First-principles data

DFT (r2SCAN) predicts that an O atom (bonded to 3 Hf at 2.00 to 2.08 Å; 3.1 Å from the defect's centre; 4.4 Å into the monoclinic HfO2(010) from the electrode's outer plane) at interstitial O (1.7 Å into the monoclinic HfO2(010) from the electrode's outer plane) in a stack of monoclinic HfO2(010) sandwiched between TiN(001) electrodes with an excess of 3.7 O atoms/nm² (remark: one small model of the interface; includes a wider rearrangement of the stack) has a Bader charge on O in the ground state of -1.33 e and an electron accumulation on the atom upon its core ionization, counted over bands within approx. 1 eV of the Fermi level of 0.00.

CCSD(T)//ωB97X-D3(BJ) predicts that the gas-phase reaction HCl + cyclo[OSiH2OSiH2] → HOSiH2OSiH2Cl (second reactant: a molecular model of a siloxane ring of two Si; surface modeled: silica) (remark: not checked against measurements) has a molar reaction enthalpy Δ_rH at T = 298 K of -118.2 kJ/mol.

B3LYP-D4/C-PCM with no outer waters gives aqueous [Si(C9H6NO)(OH)3] (trigonal bipyramidal, singlet, ligand bound by 1 phenolic O and 1 ring N; ligand, in any protonation state: 8-hydroxyquinolinate) a bond length from Si to the ligand's phenolic O of 1.728 Å, a bond distance between the silicon centre and the N donor in the ligand ring of 2.021 Å, a shortest Si–O(hydroxide) distance of 1.666 Å and a longest Si–O(hydroxo) distance of 1.706 Å.

LC-ωPBE-D3(BJ)/SMD//B3LYP-D4 predicts that the aqueous cleavage of the Y-O bond of Y(OH)2(H2O)-OSi(OH)3 (a cluster model of a silicate of Y) by acid hydrolysis with H3O⁺ (3 further explicit waters, etchant at 1 mol/L, hydrolysis) (remark: this method missed its lab check; the change with temperature is unreliable; the metal has fewer neighbors than in many solids, so may react far more easily than its film; the metal may hold too few waters; ωB97M-V's barriers on metals are below measured ones; forms with a further bridge, which can be much lower, were left out) has a base-10 logarithm of the per-bond Eyring rate in s⁻¹ at 80 °C and an etchant concentration of 1 mol L⁻¹ of 7.6 and a base-10 logarithm of the per-bond Eyring rate in s⁻¹ at 160 °C and an etchant concentration of 1 mol L⁻¹ of 8.4.

PBEsol on r²SCAN+rVV10 geometries predicts that carbon substituting for nitrogen at the 180-degree domain wall on (10-10) in wurtzite AlN (zigzag IDB* under -2% biaxial strain normal to the polar axis, one defect in charge state -1 per 92 Å² of boundary) (remark: not checked against measurements; uncorrected for its images' field, which can attract the wall) has an E_bind (defect–wall, positive when attractive) of 0.029 eV and an absolute domain-to-domain energy difference of the defect of 0.000 eV.

B3LYP-D4/C-PCM gives the transition state of the second step of aqueous silicon–nitrogen bond cleavage by H3PO4 in the silicon nitride model compound Si(NH2)(OH)2–NHSiH3 (3 further explicit waters, etchant at 1 mol/L, associative path; at this point: H transfer) a Si–N distance to the leaving group of 1.805 Å and a magnitude of the imaginary frequency ν‡ of 976 cm^-1.

ωB97M-V//ωB97X-D3(BJ) predicts that the gas-phase dissociative electron attachment e⁻ + SiCpMe → SiCp⁻ (rearranged) + CH3 (remark: not checked against measurements; a ground state's spin is unsure) has a thermochemical threshold at 0 K of 2.35 eV.

PBEsol ΔSCF on r²SCAN+rVV10 geometries gives an O atom (in C6H20HfLaN3O2; bonded to Hf and La) of the adsorbed product of the step La-O-H* + Hf(NMe2)4 → La-O-Hf(NMe2)3* + HNMe2 (earlier: LaCp3 binds at O-H and loses Cp as CpH, then H2O replaces the grafted group's Cp with OH, releasing CpH (twice)) on SiO2(101) (α-cristobalite, single SiOH: 4.9 nm⁻²) (adsorbate coverage of 0.61 per nm²) (remark: not checked against measurements; the product may have lower forms) a ΔBE(O 1s) vs. gas-phase H2O (reference O bonded to 2 H) of -4.91 eV.